Calculated properties

Q: What does DFT (PBEsol) give for trigonal PdNi2InSb (P3m1) (remark: without LO-TO splitting)?
A: The highest phonon wavenumber at q = 0 (without LO–TO splitting) is 275 cm⁻¹.

Task: estimate the PET-OMat-S (machine-learned potential) result for trigonal Hf3NiCo2 (P-3m1) (remark: without LO-TO splitting).
Answer: highest phonon wavenumber at q = 0 (without LO–TO splitting) 167 cm⁻¹

Task: estimate the MACE-MPA-0 (machine-learned potential) result for Au2Cu3NiGa2 (Amm2) (remark: without LO-TO splitting).
Answer: highest phonon wavenumber at q = 0 (without LO–TO splitting) 200 cm⁻¹

Q: What does MACE-MPA-0 (machine-learned potential) give for tetragonal Co2NiSn (P4/mmm) (at the lattice parameters of Co2NiGa) (remark: without LO-TO splitting)?
A: The highest phonon wavenumber at q = 0 (without LO–TO splitting) is 306 cm⁻¹.

Q: What does MACE-MPA-0 (machine-learned potential) give for CuPdNi2Al2 (Amm2) (remark: without LO-TO splitting)?
A: The highest phonon wavenumber at q = 0 (without LO–TO splitting) is 313 cm⁻¹.

Q: What does DFT (r2SCAN) give for tetragonal PtNiCu3Al5 (P4mm) (remark: without LO-TO splitting)?
A: The highest phonon wavenumber at q = 0 (without LO–TO splitting) is 375 cm⁻¹.

Q: What does PET-OMat-S (machine-learned potential) give for monoclinic RbVS2O8 (C2/m) (remark: without LO-TO splitting)?
A: The highest phonon wavenumber at q = 0 (without LO–TO splitting) is 1206 cm⁻¹.

Task: estimate the DFT (r2SCAN) result for orthorhombic KAlO2 (ε_biax = +1.6% in the (001) plane, all other strains zero) (remark: without LO-TO splitting).
Answer: highest phonon wavenumber at q = 0 (without LO–TO splitting) 908 cm⁻¹

Task: estimate the SevenNet-l3i5 (machine-learned potential) result for orthorhombic Mo2Co5Ni (Amm2) (remark: without LO-TO splitting).
Answer: highest phonon wavenumber at q = 0 (without LO–TO splitting) 277 cm⁻¹

Task: estimate the DFT-LDA result for trigonal SrCd2As2 (P-3m1) (+1.6% axial strain in the [0001] direction) (remark: without LO-TO splitting).
Answer: highest phonon wavenumber at q = 0 (without LO–TO splitting) 182 cm⁻¹

Q: What does PET-MAD-S 1.6+D3(BJ) (machine-learned potential) give for tetragonal Ga5Al2Sb7 (I-4m2) (remark: without LO-TO splitting)?
A: The highest phonon wavenumber at q = 0 (without LO–TO splitting) is 339 cm⁻¹.

Q: What does MACE-MPA-0 (machine-learned potential) give for rhombohedral ordered Al0.5Ga0.5 (R-3m) ((0001) in-plane biaxial strain of -1.5%) (remark: without LO-TO splitting)?
A: The highest phonon wavenumber at q = 0 (without LO–TO splitting) is 216 cm⁻¹.